DFT results

Formula	Space group	Functional	Remark	net magnetization [μB per atom]
TbNiZn11	C2/m	r²SCAN	4f moments left out	0.00